Calculated properties

trigonal La3Rh9B2Ge [P-3m1], neutral native B interstitial (B_i), 30 atoms/cell by hybrid DFT (HSE06) → N(E) within ~0.4 eV of E_F 0.199 states/eV per atom
monoclinic SnGeSb4Te8 [Pm], neutral Sb vacancy (V_Sb) (site 2 of 4), 28 atoms/cell by hybrid DFT (HSE06) → calculated maximum gap around the Fermi energy 0.222 eV, calculated ε(lowest unoccupied) − ε(highest occupied) 0.000 eV
rhombohedral HfZrCS [R3m], neutral native S interstitial (S_i), 28-atom host supercell, chemical potentials taken from the elemental phases by MS1 (remark: doubtful: it includes the strain energy of another functional's geometry) → defect formation energy 5.75 eV
monoclinic KGeF3 [P2_1/m], (1 0 0)-oriented surface, 13.5 Å slab by SOGGA → calculated smallest direct gap 3.745 eV